First-principles data

[LDA] CdHgOSe (Pca21), (100) surface, 16.7 Å film: ionization potential (IP) = 5.58 eV
[PBEsol+D3(BJ)] LaAuS2 (C2/m), (010) surface, 11.5 Å film: ionization potential (IP) = 4.81 eV
[HISS] trigonal In₃SeF₇ (P3m1, #156), nanosheet, 2 monolayers (remark: doubtful): ionization potential (IP) = 8.47 eV
[r²SCAN+D3(BJ)-ATM+SOC] monoclinic ordered In₂S₁.₅Se₁.₅ (Pm, #6), nanosheet, 1-layer slab (remark: doubtful): ionization potential (IP) = 5.20 eV
[HSE06] cubic FrAt(110) slab (Pm3̄m, #221), film thickness 9.9 Å: ionization potential (IP) = 5.25 eV
[GAM] CuHgSI (Pna21), (010) surface, 12.5 Å film: ionization potential (IP) = 5.27 eV
[r2SCAN] InSbSeTe2, neutral Te vacancy (next to 3 In) in a sheet, 35-atom cell (remark: doubtful): ionization potential (IP) = 4.67 eV
[r2SCAN] Ge3Si (I-42d), (110) surface, 11.9 Å film, hydrogen-capped: ionization potential (IP) = 4.50 eV
[r²SCAN+D4] orthorhombic CuFrO₂(100) slab (Cmcm, #63), film thickness 13.7 Å: ionization potential (IP) = 3.69 eV
[vdW-DF2] monoclinic SnKFBr₂ (P2₁/m, #11), nanosheet, 1-layer slab: ionization potential (IP) = 6.22 eV
[sX-LDA] ZnAl4As4Se (R3m), (11-20) surface, 8.0 Å film: ionization potential (IP) = 5.96 eV
[r2SCAN] BaMgS2 (Pnma), (001) surface, 20.7 Å film: ionization potential (IP) = 5.91 eV
[LDA] monoclinic RhSbSe₄ (C2/m, #12), nanosheet, 4 monolayers: ionization potential (IP) = 5.60 eV
[r2SCAN] tetragonal Rb₂SiH₅F(100) slab (I4mm, #107), film thickness 8.6 Å: ionization potential (IP) = 4.55 eV
[HISS+SOC] zinc-blende BePo(110) slab, film thickness 10.3 Å: ionization potential (IP) = 4.73 eV
[optPBE-vdW] Sc4GaN5 (Immm), (001) surface, 7.8 Å film: ionization potential (IP) = 3.45 eV